Computed values

According to r2SCAN+rVV10, Ge40Te8Se52 glass (remark: a learned potential made the glass) has an average Born dynamical charge of germanium of 2.24 e, an average Born dynamical charge of selenium of -1.57 e and an average Born dynamical charge of tellurium of -1.20 e.
At the r²SCAN level, Si0.47Y0.41Al0.12O0.922N0.542 glass (remark: a learned potential made the glass) shows a formation energy E_f of -2.565 eV atom⁻¹.
According to HSE06, (SiO2)0.658(La2O3)0.255(Al2O3)0.087 glass (remark: a learned potential made the glass) has a calculated band gap Eg including band-tail states of 5.732 eV.
At the r2SCAN+rVV10 level, amorphous Hf55Ti45 oxide (remark: a learned potential made the glass) shows a harmonic lattice specific heat CV at 500 K of 0.436 kJ/(kg K) and a harmonic lattice specific heat CV at 600 K of 0.452 kJ/(kg K).
At the r2SCAN+rVV10 level, (TiO2)0.81(Nb2O5)0.19 glass (remark: a learned potential made the glass) shows a ρ of 4.12 g/cm^3.
At the r2SCAN+rVV10 level, (HfO2)0.701(Ta2O5)0.162(La2O3)0.136 glass (remark: a learned potential made the glass) shows a ρ of 8.42 g/cm^3.
At the r2SCAN with HSE06's shift level, Ag21Te79 glass (remark: a learned potential made the glass) shows a RI at 1550 nm of 5.529.
At the r2SCAN+rVV10 level, (Y2O3)0.333(SiO2)0.387(ZrO2)0.28 glass (remark: a learned potential made the glass) shows a high-frequency dielectric constant ε∞ of 3.57 and a static relative permittivity of 15.1.